Calculated properties

Gd2Mn2Ni5Cu3 in R3m by r2SCAN → calculated density 8.90 g/cc, energy above the convex hull of competing phases 34 meV per atom, cohesive energy of the solid 4.36 eV per atom, DOS at EF 0.53 per eV per atom
Nb3TiAg8Sr3O13 in C2, monoclinic, wavelength: 633, thickness: 10 by r²SCAN+rVV10 → minimum plasma energy over polarizations 0.01 eV, second-largest principal plasma energy ħω_p as a fraction of the largest 1, spectral width of the transparent region above the lowest plasmon frequency 0.95 eV, optical reflectivity at a wavelength of 633 nm 51 %, localised surface plasmon Q factor (−ε1/ε2) for 633 nm light 0.00, CIELAB lightness 62
Mg7Si2Bi2 in R-3m, rhombohedral, temperature: 900, bands: hse06, carriers: holes, doping: 19 by AMSET without the carriers' screening of phonons (r²SCAN's bands fitted to HSE06's, with spin-orbit coupling) → AMSET-predicted Seebeck coefficient α at nh = 10¹⁹ cm⁻³ and T = 900 K -120 μV/K, maximum p-type power factor at 900 K from AMSET 10.9 μW/(cm K²), peak thermoelectric power factor (PF) for holes along the most favorable axis calculated with AMSET at 900 K 13.2 μW/(cm K²), AMSET p-type PF_best/PF_worst at 900 K and the optimal doping for the best axis 2.1, peak p-type ZT at 900 K with an assumed lattice thermal conductivity 0.30
HgV2O6 (mercury(II) metavanadate) in Cmce, orthorhombic by r²SCAN+D4 → bulk modulus B 34 GPa
zinc-blende ZnSe in F-43m, cubic, carriers: holes, per-atom: 0.1 by r2SCAN → superconducting Tc at 0.1 holes/atom (r2SCAN) 0.0 K, superconducting Tc from an anisotropic r2SCAN calculation at a hole concentration of 0.1 per atom 0.0 K, λ (r2SCAN, 0.1 holes/atom) 0.22, r2SCAN ωln for hole doping of 0.1 per atom 12.1 meV
BeLi16Cl18 in C222, orthorhombic by r2SCAN → magnetic moment 0.00 μB/atom
LaAcAl2O6 in P4/mmm, temperature: 300 by HSE06 → lattice thermal conductivity along the c axis at 300 K (BTE, HSE06) 11.01 W m⁻¹ K⁻¹
Nb2YN4 in Cmcm, orthorhombic by r2SCAN → shear modulus of elasticity 154 GPa, Young's modulus 385 GPa
PbCdP8 in P4/nmm, tetragonal, temperature: 300 by Boltzmann equation in PET-MAD, on a structure that the potential relaxed and DFT didn't → MLIP-BTE fraction of phonon thermal conductivity arising from intermode tunneling at 300 K 5.93 %, fractional four-phonon scattering rate Γ4/Γ_tot of heat-carrying phonons at 300 K from the Boltzmann transport equation (BTE) using an ML interatomic potential 9.2 %, mean free path above which phonons carry half of the heat at 300 K (Boltzmann transport, machine-learned potential) 11.1 nm, a-axis lattice thermal conductivity at 300 K (BTE, machine-learned potential) 2.69 W m⁻¹ K⁻¹, lattice thermal conductivity along the b axis at 300 K from the Boltzmann transport equation with a machine-learning potential 2.69 W m⁻¹ K⁻¹, lattice thermal conductivity along [001] at 300 K obtained by solving the BTE with MLIP force constants 0.79 W m⁻¹ K⁻¹
WO2 (tungsten dioxide) in P4_2/mnm, tetragonal by r²SCAN+U → shear modulus of elasticity 99 GPa, Young's modulus 264 GPa
VMgSiO4 in Imma, orthorhombic by r²SCAN+U → mean atomic volume 9.7 Å³ per atom
Ti2Cu7NaSe8 in P-4m2, tetragonal by r2SCAN → bulk modulus B 59 GPa